Calculated properties

Q: What does r2SCAN+rVV10 give for the reaction [C7H5O2]* + HfCl4 → Cl* + [C7H5O2]HfCl3* at a full inhibitor layer of benzoic acid (bound by PhCOOH + OH* → C7H5O2* + H2O; 5.0 per nm²), less one molecule per cell, on a-HfO$_{2}$ (6.7 OH/nm²) (1.19 nm² periodic slab model) (remark: not checked against measurements; in the adsorbed product the ligand only bridges to the surface; one patch of a glass that a learned potential made; other bonds change too)?
A: The energy change of reaction from isolated reactants to adsorbed products is -0.39 eV.

Task: estimate the rev-vdW-DF2//r2SCAN+rVV10 result for the reaction Hf(NMe2)4 → Hf(NMe2)3* + NMe2* (Hf(NMe2)4 = tetrakis(dimethylamido)hafnium) at a full inhibitor layer of isopropanol (bound by iPrOH → C3H7O* + ½ H2; 3.4 per nm²), less one molecule per cell, on clean copper (111) surface (1.48 nm² periodic slab model) (remark: not checked against measurements; the inhibitors move aside, over an unknown barrier).
Answer: energy change of reaction from isolated reactants to adsorbed products 0.62 eV